Computed values

crystal	symmetry	theory	result
BaCaPt2Ga4	Amm2	DFT (r2SCAN)	C11 99.0 GPa; C12 68.9 GPa; C13 41.5 GPa; C22 132 GPa; C23 39.8 GPa; C33 69.0 GPa
KH2PO4	P-1	DFT (r2SCAN)	C11 43.5 GPa; C12 14.9 GPa; C13 17.3 GPa; C22 52.8 GPa; C23 19.5 GPa; C33 71.3 GPa
Ba2GaAl4Si3	P-4m2	DFT (r2SCAN)	C11 87.1 GPa; C12 51.2 GPa; C13 38.9 GPa; C33 112 GPa; C44 50.3 GPa; C66 33.7 GPa
hexagonal Al₅Ca₄	P6₃/mmc	DFT (r2SCAN)	C11 96.0 GPa; C12 20.5 GPa; C13 23.2 GPa; C33 69.8 GPa; C44 19.7 GPa
monoclinic Li₂SeO₄·H₂O	P2₁	DFT (r2SCAN)	C46 -0.1 GPa
monoclinic Sc₂Te₃	C2/c	r²SCAN+rVV10	C46 7.1 GPa
triclinic HgC₂NH₂I₂	P-1	r²SCAN+rVV10	C45 1.2 GPa; C46 -0.3 GPa; C56 2.8 GPa
monoclinic BiAsTe₃	P2₁/m	r²SCAN+rVV10	C44 17.3 GPa; C55 11.9 GPa; C66 13.5 GPa; C15 3.9 GPa; C25 1.3 GPa; C35 2.1 GPa
orthorhombic HfCuTlSe₃	Cmcm	DFT (r2SCAN)	C44 11.0 GPa; C55 28.6 GPa; C66 22.2 GPa
orthorhombic PbNa₂Br₄	Cmmm	r²SCAN+rVV10	C11 27.7 GPa; C12 6.3 GPa; C13 13.3 GPa; C22 33.2 GPa; C23 8.1 GPa; C33 33.3 GPa
orthorhombic BiAu₂Rb₄Sb	Amm2	r²SCAN+rVV10	C44 2.0 GPa; C55 13.7 GPa; C66 4.9 GPa
monoclinic Hf₂P₂O₁₂S	Cc	DFT (r2SCAN)	C11 170 GPa; C12 84.3 GPa; C13 68.0 GPa; C22 168 GPa; C23 67.0 GPa; C33 65.5 GPa
SnGe2F6	C2/c	r²SCAN+rVV10	C11 27.0 GPa; C12 20.4 GPa; C13 -0.1 GPa; C22 28.8 GPa; C23 8.2 GPa; C33 38.0 GPa
triclinic C₆H₁₀N₄O₄	P-1	r²SCAN+rVV10	C11 17.9 GPa; C12 12.1 GPa; C13 11.4 GPa; C22 53.5 GPa; C23 9.9 GPa; C33 42.2 GPa
PrRu4Sb12	Im-3	DFT (r2SCAN)	C11 206 GPa; C12 52.7 GPa; C44 44.0 GPa
monoclinic RhFeAs₄	P2/m	DFT (r2SCAN)	C46 -7.2 GPa